Compound & Space group & System & Theory & Remark & CBM depth below vacuum [eV] \\
\hline
PtS$_2$ (platinum sulfide) & - & neutral Pt-on-S antisite defect in a sheet, periodic cell with 36 atoms & DFT (PBEsol) & doubtful & 4.46 \\
Hg$_5$S$_2$Se$_2$Te & No. 119 & (100)-oriented surface, 6.5 Å thick & HSE06 hybrid DFT & - & 4.34 \\
Cs2CaCl2I2 & I4/mmm & (100) surface, 10.8 Å film & r2SCAN+D4 & - & 1.06 \\
AlBiSe & P21/m & sheet, 1 layer & r2SCAN+D3(BJ) & - & 3.05 \\